amorphous InGaZnO4 of low density (4.75 g/cm³), Zn atom (bonded to 4 O at 1.94 to 2.04 Å), defect-free, quenched sample 7 | r2SCAN (remark: such values missed their lab check; a learned potential made the glass) | ⁶⁷Zn quadrupolar coupling constant C_Q 16.0 MHz | asymmetry ηQ of the quadrupole coupling tensor 0.82